Computed values

In the lab, Ti2AlC (P63/mmc) at ambient pressure shows a resistivity of 23 μΩ cm (300 K) and a resistivity of 39 μΩ cm (300 K). Calculations on H-phase Ti2AlC (at a pressure of 15 GPa) with DFT (r2SCAN) yield a resistivity from phonons at 300 K (in the basal plane) of 6.971 μΩ cm, a resistivity from phonons at 300 K (along c) of 24.55 μΩ cm, an electron-phonon coupling constant λ of 0.156 and an electrons' mean free path at 300 K of 17.59 nm.

Measurements on TaAl3 (I4/mmm) find a resistivity of 141.9 μΩ cm. Calculations on D022 TaAl3 with DFT (r2SCAN) (remark: doubtful) yield a resistivity from phonons at 300 K (in the basal plane) of 22.66 μΩ cm, a resistivity from phonons at 300 K (along c) of 23.73 μΩ cm, an electron-phonon coupling constant λ of 0.107 and an electrons' mean free path at 300 K of 34.13 nm.

Experiment gives unstrained TiN (NaCl type, Fm-3m) a resistivity of 22 μΩ cm. Experiment gives unstrained TiN (face-centred cubic, Fm-3m) a resistivity of 25 μΩ cm (298 K). With DFT (PBEsol), we obtain for rock-salt TiN (space group Fm-3m) (-1% uniaxial strain along [111]) a resistivity from phonons at 300 K (in the basal plane) of 14.02 μΩ cm, a resistivity from phonons at 300 K (along c) of 13.63 μΩ cm, an electron-phonon coupling constant λ of 0.665 and an electrons' mean free path at 300 K of 4.431 nm.

With DFT (PBEsol), we obtain for Ti3Mo3Al2 (space group R32) (remark: doubtful) a resistivity from phonons at 300 K (in the basal plane) of 213.6 μΩ cm, a resistivity from phonons at 300 K (along c) of 187.1 μΩ cm, an electron-phonon coupling constant λ of 1.125 and an electrons' mean free path at 300 K of 0.950 nm.